DFT results

Q: What does vdW-DF-cx give for Sr3PbCu2O6 [C2] (remark: doubtful: it includes the strain energy of another functional's geometry)?
A: The ΔE_mix vs. Immm Sr2CuO3 and Immm Pb2CuO3 is -10.88 meV atom⁻¹.

Q: What does HSE06 give for SrPbCuO3 [C2/c] (remark: doubtful: it includes the strain energy of another functional's geometry)?
A: The ΔE_mix vs. Immm Sr2CuO3 and Immm Pb2CuO3 is -15.18 meV atom⁻¹.